Calculated properties

ZnHfO3 (space group Pnma) was studied in DFT-PBEsol, where its calculated lowest direct band-gap energy E_dir equals 2.955 eV.

Within DFT-r2SCAN, ordered SrTe0.75S0.25 (space group Pm-3m) (+1% uniaxial strain along [001]) is found to have a calculated lowest direct band-gap energy E_dir of 2.281 eV.

NbS3-I (space group P-1) (+1.6% biaxial strain in the (001) plane) was studied in HSE06+D3, where its calculated lowest direct band-gap energy E_dir equals 1.427 eV, its strain energy equals 4.889 meV per atom and its mean biaxial stress (tension positive) equals 2.692 GPa. Measurements on unstrained NbS3 (type II, P21/m) find a band gap of 0.38 eV (Peierls (CDW) gap 2Δ, below the Peierls transition, resistivity).

SnZnSe2 (space group P3m1) was studied in evGW@r2SCAN, where its calculated lowest direct band-gap energy E_dir equals 1.319 eV.